| formula | symmetry | theory | result |
|---|---|---|---|
| MgAgZn | I4mm | PBEsol | lowest optical-branch frequency at the BZ center (negative for an imaginary mode) 131.4 cm-1 |
| LaZn3 | Pmmn | PBEsol | lowest optical-branch frequency at the BZ center (negative for an imaginary mode) 82.83 cm-1; electron-phonon coupling strength λ 0.550; conduction-electron mean free path at 300 K 3.655 nm |